Calculated properties

compound & space group & system & functional & theoretical direct band gap [eV] \\
\hline
Cd₃Be₃SSe₅ & #156 & ε_biax = -1.5% in the (0001) plane & HSE06@PBE & 1.610 \\
rhombohedral perovskite CsGeBr₃ & - & +1.5% [0001]/[112̄0] shear strain & DFT (PBEsol) & 0.480 \\
MgCd₅S₆ & #157 & +2% [0001] uniaxial strain & DFT (PBEsol) & 1.345 \\
ordered ZnSe₀.₇₅Te₀.₂₅ & #8 & +3% axial strain along [010] at fixed cross-section & DFT (PBE) & 0.781 \\